Relaxed structures from a DFT study of interstitial F at the coincidence interface of Pnma NiSi(010) with Ta-terminated WC-type TaN(0001)

They can include metastable forms and reference structures, such as a clean host or a free molecule. Learned potentials proposed many of the starting structures, and made any amorphous part.

A periodic cell (FN57Ni72Si72Ta76), relaxed in r2SCAN with the first 58 atoms held:
278
Lattice="5.1101 5.5699 0 -15.3303 11.1397 0 -0.7997 1.3897 23.2833" pbc="T T T"
Ni -5.706 10.782 0.133
Si 3.203 4.311 0.188
Ni 1.537 6.147 0.25
Si -11.714 9.911 0.244
Ni -13.407 11.469 0.21
Si -9.02 13.521 0.212
Ni -1.057 0.913 0.331
Si 0.641 2.353 0.281
Si -1.726 4.547 0.31
Si -9.802 7.371 0.289
Si -7.123 8.72 0.261
Ni -8.191 11.133 0.304
Ni -10.764 12.067 0.304
Ni -5.947 6.6 0.428
Ni -0.877 6.773 0.406
Si -4.217 8.342 0.368
Si -1.801 9.191 0.352
Ni -3.2 11.145 0.428
Ni -3.438 6.082 0.469
Si 0.846 8.458 0.471
N -1.903 2.437 19.924
N 2.139 5.364 19.903
N 0.242 7.666 19.917
N -12.416 11.509 19.925
N -9.488 11.824 19.906
N -6.497 12.125 19.926
N -14.309 13.854 19.919
N -11.359 14.149 19.904
N -8.415 14.457 19.9
N -10.294 16.795 19.917
N -3.801 4.75 19.964
N -0.84 5.051 19.951
N -5.695 7.109 19.98
N -2.747 7.384 19.996
N -10.554 9.184 19.959
N -7.588 9.476 19.951
N -4.634 9.766 19.971
N -1.7 10.045 20.001
N -3.565 12.411 19.983
Ta 1.862 7.042 21.324
Ta -7.904 11.197 21.326
Ta -9.766 13.466 21.331
Ta -0.34 1.745 21.382
Ta 0.819 4.392 21.363
Ta -4.139 6.348 21.449
Ta -1.116 6.737 21.421
Ta -5.986 8.781 21.414
Ta -0.087 9.301 21.376
Ta -4.951 11.445 21.409
Ta -12.706 13.131 21.354
Ta -6.839 13.784 21.362
Ta -11.604 15.769 21.408
Ta -8.736 16.132 21.385
Ta -2.147 4.115 21.474
Ta -7.13 6.185 21.466
Ta -8.928 8.512 21.467
Ta -3.072 9.076 21.471
Ta -10.824 10.837 21.452
Ni -10.813 14.224 1.744
Si -9.967 16.373 1.745
Si -7.181 12.487 1.824
Si -12.518 12.718 1.823
Ni -0.793 3.151 1.946
Ni 1.763 3.721 1.895
Si 0.129 5.348 1.935
Si -9.861 10.761 1.922
Ni -8.229 14.83 1.859
Si 2.603 7.216 1.953
Ni -10.782 8.626 1.97
Ni -3.269 3.903 2.146
Si -4.989 5.394 2.106
Si -7.468 6.975 2.118
Ni -5.767 8.628 2.123
Si -2.375 7.172 2.151
Ni -0.671 8.712 2.226
Ni -8.24 9.219 2.186
Si -4.86 10.814 2.187
Ni -3.203 9.322 2.257
Ni -0.783 0.944 3.442
Si 3.466 4.32 3.448
Si 0.905 2.438 3.537
Ni -13.517 11.402 3.498
Ni -10.929 12.111 3.488
Si -9.243 13.617 3.501
Ni 1.766 5.867 3.623
Si -11.808 9.913 3.569
Ni -8.379 11.432 3.637
Si -1.628 4.421 3.7
Si -9.311 8.017 3.734
Ni -3.341 5.905 3.806
Ni -0.77 6.579 3.756
Si 0.919 8.082 3.776
Si -6.719 9.891 3.787
Ni -5.875 12.1 3.755
Ni -5.892 6.569 3.875
Si -4.232 8.081 3.851
Si -1.614 9.968 3.858
Ni -3.333 11.421 3.855
Ni -10.895 14.21 5.148
Si -10.038 16.402 5.131
Ni -0.649 3.078 5.239
Ni 1.901 3.724 5.198
Si 2.796 7.156 5.213
Si -10.055 10.86 5.239
Si -12.561 12.673 5.158
Ni -8.352 14.897 5.218
Si 0.215 5.247 5.326
Ni -10.933 8.664 5.329
Si -7.51 12.727 5.311
Ni -3.219 3.78 5.396
Ni -8.383 9.334 5.377
Si -4.91 5.3 5.508
Si -7.512 7.164 5.499
Si -2.364 7.179 5.455
Ni -5.826 8.677 5.531
Ni -0.669 8.687 5.486
Ni -3.254 9.351 5.497
Si -4.971 10.844 5.475
Ni -0.743 0.953 6.826
Ni -13.561 11.427 6.844
Si 0.936 2.461 6.884
Ni 1.891 5.844 6.851
Ni -8.523 11.475 6.949
Ni -11.031 12.126 6.897
Si -9.365 13.686 6.897
Si -11.809 15.415 6.875
Si -1.61 4.335 7
Ni -0.697 6.557 7.011
Si -9.425 8.065 7.046
Si -11.879 9.919 6.973
Ni -3.292 5.877 7.117
Si 0.978 8.086 7.096
Si -6.871 9.945 7.148
Ni -3.38 11.438 7.128
Ni -5.991 12.148 7.084
Ni -5.898 6.592 7.172
Si -4.241 8.139 7.198
Si -1.644 9.978 7.175
Si 0.391 5.151 8.431
Ni 1.968 3.648 8.545
Si 2.852 7.056 8.544
Si -10.108 16.47 8.512
Ni -0.574 3.062 8.585
Si -2.299 7.319 8.552
Si -10.085 10.946 8.617
Si -12.599 12.591 8.604
Si -7.7 12.776 8.64
Ni -10.894 14.192 8.615
Ni -8.408 14.989 8.584
Ni -3.136 3.721 8.745
Ni -8.502 9.274 8.658
Si -4.869 5.331 8.813
Si -7.588 7.173 8.805
Ni -11.092 8.7 8.797
Ni -5.894 8.699 8.808
Ni -0.556 8.763 8.797
Si -5.018 10.968 8.765
Ni -3.261 9.42 8.873
Ni -0.621 6.431 9.809
Ni -3.034 5.918 10.069
Ni 1.88 5.683 10.337
Ni -13.766 11.522 10.292
Ni -5.939 6.689 10.434
Ni -11.14 12.165 10.389
Si 0.804 2.632 10.457
Si 4.199 5.977 10.548
Si -9.87 7.731 10.529
Si 0.805 7.901 10.53
Si -12.103 9.994 10.537
Ni -6.536 11.985 10.524
Si -12.166 14.614 10.495
Si -9.6 14.756 10.545
Ni -1.984 2.416 10.62
Si -0.972 4.434 10.557
Si -4.221 8.01 10.564
Si -7.336 9.713 10.598
Si -1.565 10.164 10.606
Ni -3.28 11.647 10.599
Ni -9.745 9.978 10.694
Si -8.847 12.195 10.655
Ni -2.006 8.035 10.774
Ni -5.065 10.016 10.76
F -3.824 4.75 11.598
Ta -12.708 13.14 12.642
Ta -0.312 1.691 12.726
Ta 0.757 4.334 12.691
Ta -1.068 6.649 12.653
Ta 1.84 6.969 12.735
Ta -13.73 10.478 12.731
Ta -6.697 13.791 12.681
Ta -11.639 15.784 12.72
Ta -2.184 4.03 12.814
Ta -7.012 6.132 12.792
Ta -4.061 6.473 12.773
Ta -8.804 8.502 12.767
Ta -5.947 8.761 12.767
Ta -3.058 9.177 12.759
Ta -0.12 9.311 12.787
Ta -10.773 10.898 12.783
Ta -7.822 11.152 12.783
Ta -4.893 11.491 12.785
Ta -9.727 13.457 12.765
N -1.911 2.393 14.199
N 1.043 2.701 14.171
N -3.815 4.759 14.209
N -0.84 5.022 14.188
N 2.12 5.323 14.191
N -8.616 6.829 14.242
N -5.644 7.111 14.234
N -2.742 7.417 14.191
N 0.213 7.665 14.181
N -10.49 9.174 14.189
N -7.52 9.47 14.237
N -4.624 9.779 14.226
N -1.657 10.04 14.236
N -12.401 11.492 14.184
N -9.42 11.802 14.233
N -6.467 12.124 14.212
N -11.339 14.127 14.171
N -8.337 14.432 14.195
N -10.245 16.76 14.175
Ta -0.311 1.722 15.609
Ta -2.197 4.069 15.64
Ta 0.763 4.361 15.604
Ta -4.073 6.423 15.65
Ta -1.128 6.707 15.614
Ta 1.835 7 15.616
Ta -8.903 8.489 15.647
Ta -0.05 9.346 15.641
Ta -10.794 10.826 15.633
Ta -7.827 11.13 15.643
Ta -12.684 13.162 15.592
Ta -9.719 13.464 15.621
Ta -6.752 13.768 15.615
Ta -11.61 15.797 15.605
Ta -8.645 16.097 15.611
Ta -7.026 6.138 15.668
Ta -5.95 8.78 15.658
Ta -3.003 9.065 15.653
Ta -4.872 11.424 15.655
N 2.109 5.344 17.047
N -14.297 13.851 17.045
N -11.343 14.145 17.043
N -10.264 16.781 17.049
N -1.923 2.417 17.062
N -3.81 4.759 17.087
N -0.851 5.056 17.068
N -5.685 7.11 17.108
N -2.733 7.4 17.093
N 0.218 7.689 17.067
N -10.527 9.172 17.075
N -7.566 9.463 17.09
N -4.608 9.754 17.101
N -1.658 10.04 17.106
N -12.414 11.509 17.054
N -9.454 11.805 17.067
N -6.488 12.11 17.076
N -3.529 12.399 17.103
N -8.375 14.447 17.054
Ta -0.32 1.741 18.494
Ta -2.199 4.081 18.53
Ta 0.76 4.375 18.497
Ta -1.128 6.714 18.523
Ta 1.838 7.013 18.489
Ta -8.926 8.493 18.542
Ta -5.968 8.776 18.543
Ta -0.051 9.351 18.528
Ta -10.815 10.83 18.52
Ta -7.852 11.128 18.505
Ta -4.891 11.422 18.536
Ta -12.697 13.173 18.486
Ta -9.742 13.472 18.484
Ta -6.776 13.772 18.508
Ta -11.619 15.811 18.492
Ta -8.662 16.107 18.497
Ta -7.045 6.136 18.56
Ta -4.085 6.421 18.55
Ta -3.01 9.062 18.558

A periodic cell (FN57Ni72Si72Ta76), relaxed in r2SCAN with the first 58 atoms held:
278
Lattice="5.1101 5.5699 0 -15.3303 11.1397 0 -0.7997 1.3897 23.2833" pbc="T T T"
Ni -5.706 10.782 0.133
Si 3.203 4.311 0.188
Ni 1.537 6.147 0.25
Si -11.714 9.911 0.244
Ni -13.407 11.469 0.21
Si -9.02 13.521 0.212
Ni -1.057 0.913 0.331
Si 0.641 2.353 0.281
Si -1.726 4.547 0.31
Si -9.802 7.371 0.289
Si -7.123 8.72 0.261
Ni -8.191 11.133 0.304
Ni -10.764 12.067 0.304
Ni -5.947 6.6 0.428
Ni -0.877 6.773 0.406
Si -4.217 8.342 0.368
Si -1.801 9.191 0.352
Ni -3.2 11.145 0.428
Ni -3.438 6.082 0.469
Si 0.846 8.458 0.471
N -1.903 2.437 19.924
N 2.139 5.364 19.903
N 0.242 7.666 19.917
N -12.416 11.509 19.925
N -9.488 11.824 19.906
N -6.497 12.125 19.926
N -14.309 13.854 19.919
N -11.359 14.149 19.904
N -8.415 14.457 19.9
N -10.294 16.795 19.917
N -3.801 4.75 19.964
N -0.84 5.051 19.951
N -5.695 7.109 19.98
N -2.747 7.384 19.996
N -10.554 9.184 19.959
N -7.588 9.476 19.951
N -4.634 9.766 19.971
N -1.7 10.045 20.001
N -3.565 12.411 19.983
Ta 1.862 7.042 21.324
Ta -7.904 11.197 21.326
Ta -9.766 13.466 21.331
Ta -0.34 1.745 21.382
Ta 0.819 4.392 21.363
Ta -4.139 6.348 21.449
Ta -1.116 6.737 21.421
Ta -5.986 8.781 21.414
Ta -0.087 9.301 21.376
Ta -4.951 11.445 21.409
Ta -12.706 13.131 21.354
Ta -6.839 13.784 21.362
Ta -11.604 15.769 21.408
Ta -8.736 16.132 21.385
Ta -2.147 4.115 21.474
Ta -7.13 6.185 21.466
Ta -8.928 8.512 21.467
Ta -3.072 9.076 21.471
Ta -10.824 10.837 21.452
Ni -10.796 14.218 1.742
Si -9.951 16.369 1.748
Si -7.121 12.448 1.812
Si -12.5 12.708 1.828
Ni -0.776 3.141 1.943
Ni 1.781 3.711 1.891
Si 0.142 5.334 1.925
Si 2.621 7.212 1.949
Si -9.841 10.747 1.918
Ni -8.213 14.821 1.861
Ni -10.764 8.616 1.97
Ni -3.251 3.892 2.145
Si -4.98 5.377 2.101
Si -7.457 6.948 2.129
Ni -5.753 8.592 2.13
Si -2.361 7.145 2.16
Ni -0.658 8.692 2.224
Ni -8.224 9.192 2.201
Si -4.849 10.777 2.188
Ni -3.192 9.292 2.26
Ni -0.755 0.934 3.448
Si 3.493 4.309 3.445
Si 0.939 2.431 3.54
Ni -13.485 11.392 3.504
Ni -10.897 12.09 3.492
Si -9.208 13.591 3.497
Ni 1.8 5.855 3.607
Si -11.778 9.893 3.572
Ni -8.342 11.402 3.632
Si -1.593 4.403 3.697
Ni -0.733 6.558 3.742
Si -9.288 7.967 3.734
Ni -3.319 5.867 3.815
Si 0.958 8.064 3.77
Si -6.691 9.835 3.811
Ni -5.844 12.045 3.776
Ni -5.875 6.519 3.884
Si -4.215 8.04 3.862
Si -1.602 9.918 3.871
Ni -3.312 11.371 3.868
Ni -10.853 14.2 5.141
Si -9.994 16.382 5.127
Ni -0.603 3.061 5.225
Ni 1.943 3.724 5.208
Si 2.828 7.121 5.229
Si -10.009 10.816 5.227
Si -12.524 12.681 5.152
Ni -8.307 14.875 5.209
Si 0.28 5.255 5.324
Ni -10.892 8.623 5.334
Si -7.474 12.695 5.309
Ni -3.166 3.741 5.404
Si -2.313 7.124 5.445
Ni -8.348 9.268 5.379
Si -4.895 5.227 5.504
Si -7.473 7.082 5.532
Ni -0.626 8.621 5.472
Ni -3.225 9.272 5.535
Si -4.934 10.77 5.49
Ni -5.792 8.597 5.567
Ni -0.679 0.955 6.802
Ni -13.492 11.433 6.821
Si 0.957 2.51 6.924
Ni 1.928 5.845 6.922
Ni -8.488 11.422 6.933
Ni -10.978 12.101 6.884
Si -9.319 13.65 6.876
Si -11.783 15.416 6.871
Si -1.458 4.341 6.961
Ni -0.63 6.517 7.034
Si -11.813 9.894 6.971
Ni -3.221 5.779 7.061
Si -9.377 7.986 7.05
Si 1.06 8.017 7.088
Ni -5.95 12.074 7.085
Ni -5.859 6.452 7.216
Si -4.174 7.972 7.217
Si -1.614 9.802 7.221
Si -6.858 9.869 7.165
Ni -3.327 11.331 7.16
Si -10.013 16.446 8.434
Si -12.548 12.649 8.546
Ni -8.333 14.946 8.524
Ni 2.001 3.716 8.566
Si 3.038 7.048 8.594
Si -10.034 10.896 8.607
Si -7.663 12.743 8.601
Ni -10.841 14.212 8.597
Ni -0.471 3.266 8.664
Ni -2.975 3.7 8.661
Si -4.773 5.091 8.73
Si -2.255 6.983 8.7
Ni -8.467 9.164 8.714
Si -4.975 10.837 8.729
Si 0.511 5.422 8.752
Si -7.547 7.076 8.819
Ni -0.505 8.485 8.793
Ni -11.022 8.628 8.797
Ni -5.859 8.601 8.811
Ni -3.238 9.207 8.871
Ni -5.839 6.375 10.235
Ni -13.652 11.481 10.161
Ni -3.256 5.56 10.422
Ni 2.294 5.616 10.418
Ni -3.213 11.301 10.414
Ni -11.121 12.153 10.354
Si 0.867 2.574 10.469
Si -1.133 4.74 10.52
Si -9.681 7.635 10.509
Si -12.055 9.94 10.509
Si -7.341 9.989 10.488
Ni -6.497 12.098 10.483
Si -12.075 14.572 10.498
Si -9.486 14.757 10.487
Ni -1.706 2.472 10.64
Si 4.512 6.002 10.598
Ni 0.126 6.689 10.62
Si -4.327 7.919 10.576
Si 1.199 8.736 10.642
Si -1.443 9.868 10.583
Si -8.843 12.222 10.642
Ni -9.717 9.958 10.683
Ni -2.113 7.752 10.774
Ni -5.117 9.974 10.756
F -7.351 7.807 11.933
Ta -12.742 13.185 12.637
Ta 0.719 4.401 12.652
Ta -6.945 5.959 12.728
Ta 1.807 6.984 12.706
Ta -3.046 9.12 12.747
Ta -13.817 10.543 12.693
Ta -4.882 11.557 12.741
Ta -9.768 13.501 12.728
Ta -6.756 13.832 12.669
Ta -11.657 15.838 12.739
Ta -0.352 1.768 12.796
Ta -2.294 4.074 12.765
Ta -4.105 6.425 12.761
Ta -1.194 6.621 12.791
Ta -9.02 8.649 12.846
Ta -5.86 8.881 12.819
Ta -0.081 9.28 12.761
Ta -10.836 10.945 12.762
Ta -7.841 11.172 12.773
N -1.946 2.408 14.201
N 1.016 2.733 14.178
N -3.85 4.754 14.228
N -0.879 5.029 14.214
N 2.085 5.355 14.165
N -8.634 6.862 14.211
N -5.684 7.115 14.224
N -2.761 7.407 14.216
N 0.193 7.654 14.209
N -10.539 9.22 14.214
N -7.539 9.496 14.245
N -4.62 9.793 14.237
N -1.677 10.038 14.239
N -12.445 11.526 14.171
N -9.452 11.837 14.212
N -6.475 12.145 14.201
N -11.375 14.161 14.163
N -8.377 14.472 14.169
N -10.279 16.796 14.194
Ta -0.333 1.742 15.624
Ta -2.224 4.072 15.639
Ta 0.741 4.375 15.597
Ta -7.05 6.148 15.649
Ta -1.15 6.711 15.647
Ta 1.813 7.009 15.613
Ta -0.067 9.348 15.648
Ta -10.821 10.855 15.63
Ta -7.845 11.154 15.635
Ta -4.885 11.445 15.641
Ta -12.708 13.184 15.592
Ta -9.741 13.487 15.608
Ta -6.779 13.79 15.611
Ta -11.632 15.814 15.608
Ta -8.669 16.119 15.605
Ta -4.1 6.426 15.653
Ta -8.923 8.509 15.657
Ta -5.968 8.792 15.66
Ta -3.02 9.072 15.656
N 2.092 5.352 17.047
N -14.309 13.865 17.048
N -11.356 14.158 17.041
N -8.391 14.461 17.047
N -1.94 2.425 17.065
N -3.828 4.763 17.092
N -0.867 5.055 17.076
N -5.704 7.117 17.099
N -2.754 7.406 17.1
N 0.206 7.695 17.078
N -10.545 9.189 17.073
N -7.576 9.477 17.087
N -4.62 9.767 17.096
N -1.673 10.048 17.102
N -12.431 11.524 17.05
N -9.469 11.822 17.059
N -6.501 12.125 17.067
N -3.54 12.409 17.093
N -10.277 16.791 17.053
Ta -0.328 1.746 18.498
Ta -2.208 4.084 18.534
Ta 0.752 4.379 18.498
Ta -1.138 6.716 18.532
Ta 1.829 7.016 18.491
Ta -8.933 8.5 18.541
Ta -5.975 8.782 18.541
Ta -0.061 9.355 18.531
Ta -10.822 10.838 18.518
Ta -7.859 11.136 18.502
Ta -4.898 11.428 18.532
Ta -12.704 13.179 18.486
Ta -9.748 13.479 18.48
Ta -6.784 13.78 18.506
Ta -11.627 15.816 18.494
Ta -8.669 16.114 18.496
Ta -7.053 6.141 18.555
Ta -4.095 6.425 18.553
Ta -3.019 9.067 18.559

A periodic cell (FN57Ni72Si72Ta76), relaxed in r2SCAN with the first 58 atoms held:
278
Lattice="5.1101 5.5699 0 -15.3303 11.1397 0 -0.7997 1.3897 23.2833" pbc="T T T"
Ni -5.706 10.782 0.133
Si 3.203 4.311 0.188
Ni 1.537 6.147 0.25
Si -11.714 9.911 0.244
Ni -13.407 11.469 0.21
Si -9.02 13.521 0.212
Ni -1.057 0.913 0.331
Si 0.641 2.353 0.281
Si -1.726 4.547 0.31
Si -9.802 7.371 0.289
Si -7.123 8.72 0.261
Ni -8.191 11.133 0.304
Ni -10.764 12.067 0.304
Ni -5.947 6.6 0.428
Ni -0.877 6.773 0.406
Si -4.217 8.342 0.368
Si -1.801 9.191 0.352
Ni -3.2 11.145 0.428
Ni -3.438 6.082 0.469
Si 0.846 8.458 0.471
N -1.903 2.437 19.924
N 2.139 5.364 19.903
N 0.242 7.666 19.917
N -12.416 11.509 19.925
N -9.488 11.824 19.906
N -6.497 12.125 19.926
N -14.309 13.854 19.919
N -11.359 14.149 19.904
N -8.415 14.457 19.9
N -10.294 16.795 19.917
N -3.801 4.75 19.964
N -0.84 5.051 19.951
N -5.695 7.109 19.98
N -2.747 7.384 19.996
N -10.554 9.184 19.959
N -7.588 9.476 19.951
N -4.634 9.766 19.971
N -1.7 10.045 20.001
N -3.565 12.411 19.983
Ta 1.862 7.042 21.324
Ta -7.904 11.197 21.326
Ta -9.766 13.466 21.331
Ta -0.34 1.745 21.382
Ta 0.819 4.392 21.363
Ta -4.139 6.348 21.449
Ta -1.116 6.737 21.421
Ta -5.986 8.781 21.414
Ta -0.087 9.301 21.376
Ta -4.951 11.445 21.409
Ta -12.706 13.131 21.354
Ta -6.839 13.784 21.362
Ta -11.604 15.769 21.408
Ta -8.736 16.132 21.385
Ta -2.147 4.115 21.474
Ta -7.13 6.185 21.466
Ta -8.928 8.512 21.467
Ta -3.072 9.076 21.471
Ta -10.824 10.837 21.452
Ni -10.803 14.22 1.741
Si -9.953 16.37 1.748
Si -7.139 12.456 1.818
Si -12.507 12.709 1.829
Ni -0.776 3.145 1.942
Ni 1.778 3.713 1.893
Si 0.144 5.34 1.927
Si 2.618 7.217 1.948
Si -9.841 10.75 1.918
Ni -8.218 14.822 1.862
Ni -10.766 8.617 1.972
Ni -3.247 3.896 2.139
Si -4.978 5.375 2.095
Si -7.452 6.956 2.122
Ni -5.749 8.598 2.125
Si -2.354 7.154 2.153
Ni -0.652 8.696 2.219
Ni -8.221 9.203 2.197
Si -4.842 10.782 2.181
Ni -3.184 9.301 2.253
Ni -0.763 0.939 3.441
Si 3.483 4.312 3.446
Si 0.927 2.438 3.543
Ni -13.494 11.398 3.514
Ni -10.907 12.094 3.488
Si -9.221 13.59 3.492
Ni 1.795 5.866 3.611
Si -11.787 9.902 3.566
Ni -8.349 11.403 3.643
Si -1.592 4.415 3.692
Ni -0.732 6.57 3.745
Si -9.278 7.968 3.721
Ni -3.312 5.879 3.799
Si 0.956 8.082 3.775
Si -6.684 9.847 3.8
Ni -5.84 12.053 3.759
Ni -5.861 6.529 3.87
Si -4.201 8.05 3.85
Si -1.588 9.926 3.864
Ni -3.3 11.376 3.853
Ni -10.863 14.202 5.148
Si -10.02 16.381 5.119
Ni -0.617 3.081 5.232
Ni 1.929 3.73 5.209
Si 2.821 7.14 5.227
Si -10.022 10.819 5.229
Si -12.521 12.681 5.16
Ni -8.326 14.872 5.201
Si 0.273 5.274 5.332
Ni -10.888 8.624 5.305
Si -7.465 12.715 5.286
Ni -3.163 3.769 5.407
Si -2.314 7.14 5.444
Ni -8.34 9.273 5.359
Si -4.876 5.251 5.493
Si -7.461 7.096 5.505
Ni -5.773 8.604 5.545
Ni -0.621 8.647 5.481
Ni -3.208 9.286 5.518
Si -4.92 10.772 5.464
Ni -0.702 0.952 6.805
Ni -13.524 11.423 6.79
Si 0.917 2.509 6.905
Ni 1.915 5.881 6.918
Si -11.861 9.866 6.938
Ni -8.445 11.416 6.874
Ni -10.989 12.085 6.913
Si -9.339 13.641 6.896
Si -11.797 15.431 6.868
Si -1.478 4.384 6.972
Ni -0.635 6.562 7.034
Si -9.356 7.972 7.019
Ni -3.231 5.833 7.093
Si 1.054 8.067 7.102
Si -6.821 9.863 7.147
Ni -3.318 11.341 7.134
Ni -5.926 12.067 7.06
Ni -5.841 6.492 7.176
Si -4.155 8.024 7.223
Si -1.601 9.851 7.214
Si -9.955 10.684 8.417
Si -10.026 16.417 8.43
Ni 1.955 3.756 8.504
Si -12.659 12.687 8.508
Ni -8.343 14.923 8.544
Si 3.016 7.119 8.573
Si -7.626 12.716 8.563
Ni -10.893 14.203 8.624
Ni -0.493 3.299 8.671
Ni -3.008 3.771 8.685
Si 0.481 5.455 8.741
Si -2.211 7.021 8.728
Ni -8.407 9.107 8.688
Si -4.961 10.864 8.74
Si -4.82 5.217 8.799
Si -7.493 7.028 8.822
Ni -11.001 8.579 8.752
Ni -5.837 8.604 8.804
Ni -0.507 8.585 8.806
Ni -3.222 9.277 8.892
Ni -11.002 11.9 9.83
Ni -13.66 11.448 10.162
Si 0.855 2.527 10.431
Ni -3.254 5.645 10.43
Ni 2.248 5.757 10.389
Ni -5.863 6.508 10.445
Si -1.167 4.763 10.517
Si -9.746 7.652 10.502
Si -12.059 9.884 10.513
Ni -6.471 11.963 10.487
Si -9.566 14.713 10.495
Si -12.243 14.797 10.45
Ni -1.711 2.501 10.644
Si 4.487 6 10.588
Ni 0.075 6.718 10.601
Si -4.256 7.952 10.591
Si -7.309 9.687 10.614
Si -1.477 9.973 10.61
Ni -3.203 11.484 10.579
Si -8.774 12.16 10.567
Si 1.176 8.759 10.651
Ni -9.688 9.934 10.659
Ni -2.066 7.841 10.779
Ni -5.054 9.974 10.755
F -11.218 12.578 11.857
Ta 0.662 4.455 12.647
Ta -12.976 13.297 12.633
Ta 1.772 7.01 12.704
Ta -13.779 10.533 12.687
Ta -6.66 13.784 12.672
Ta -11.658 15.826 12.721
Ta -0.423 1.764 12.794
Ta -2.329 4.096 12.769
Ta -7.026 6.107 12.792
Ta -4.112 6.431 12.783
Ta -1.217 6.653 12.797
Ta -8.795 8.493 12.771
Ta -5.958 8.75 12.774
Ta -3.073 9.155 12.758
Ta -0.128 9.331 12.769
Ta -10.737 10.767 12.807
Ta -7.832 11.164 12.77
Ta -4.893 11.472 12.77
Ta -9.57 13.527 12.767
N -12.423 11.529 14.141
N -11.358 14.158 14.136
N -1.973 2.425 14.21
N 0.987 2.745 14.183
N -3.868 4.768 14.241
N -0.901 5.045 14.217
N 2.062 5.367 14.153
N -8.629 6.827 14.241
N -2.775 7.42 14.225
N 0.174 7.675 14.205
N -10.489 9.184 14.21
N -7.53 9.475 14.235
N -4.639 9.774 14.228
N -1.695 10.049 14.248
N -9.409 11.805 14.231
N -6.464 12.12 14.213
N -8.329 14.472 14.196
N -10.28 16.795 14.179
N -5.689 7.108 14.25
Ta -0.343 1.742 15.623
Ta -2.234 4.078 15.645
Ta 0.729 4.383 15.597
Ta 1.802 7.013 15.614
Ta -13.768 10.553 15.595
Ta -10.807 10.845 15.628
Ta -7.835 11.138 15.64
Ta -12.703 13.185 15.575
Ta -9.73 13.483 15.611
Ta -6.758 13.776 15.617
Ta -11.631 15.812 15.594
Ta -7.051 6.142 15.674
Ta -4.106 6.429 15.666
Ta -1.158 6.718 15.651
Ta -8.913 8.493 15.652
Ta -5.969 8.784 15.663
Ta -3.029 9.071 15.662
Ta -0.079 9.354 15.653
Ta -4.887 11.428 15.654
N 2.089 5.352 17.041
N -12.423 11.524 17.04
N -14.313 13.866 17.042
N -11.353 14.156 17.029
N -8.383 14.461 17.044
N -10.276 16.791 17.045
N -1.945 2.426 17.065
N -3.831 4.763 17.099
N -0.872 5.057 17.078
N -5.704 7.115 17.114
N -2.756 7.407 17.108
N 0.202 7.697 17.08
N -10.535 9.182 17.073
N -7.577 9.47 17.091
N -4.623 9.759 17.105
N -1.677 10.044 17.114
N -9.463 11.817 17.06
N -6.497 12.118 17.075
N -3.544 12.404 17.106
Ta -0.328 1.745 18.496
Ta -2.209 4.084 18.535
Ta 0.751 4.379 18.497
Ta -1.139 6.716 18.534
Ta 1.828 7.016 18.491
Ta -8.933 8.498 18.544
Ta -5.977 8.78 18.546
Ta -0.062 9.354 18.535
Ta -10.82 10.837 18.517
Ta -7.858 11.134 18.504
Ta -4.899 11.426 18.538
Ta -12.704 13.179 18.479
Ta -9.746 13.479 18.479
Ta -6.782 13.778 18.507
Ta -11.626 15.816 18.488
Ta -8.667 16.114 18.492
Ta -7.055 6.139 18.564
Ta -4.096 6.424 18.558
Ta -3.02 9.065 18.564
